We ran HSE06@PBE on ordered Ge0.5Si0.5C (1 1 0) (I-42d) (H-terminated 9.5 Å slab) and found that its E_vac − E_VBM is 5.39 eV.

When ordered In0.5Al0.5N (11-20) (P3m1) (film 10.0 angstroms in thickness) is calculated with DFT-PBE, the E_vac − E_VBM is 5.26 eV.

We ran BLYP+D3 on 2H-SiC (11-20) (P63mc) (H-terminated 6.2 Å slab) and found that its E_vac − E_VBM is 5.15 eV.

We ran r²SCAN+rVV10 on a 2D sheet of ordered BiSbSe0.5Te2.5 and found that its E_vac − E_VBM is 5.28 eV.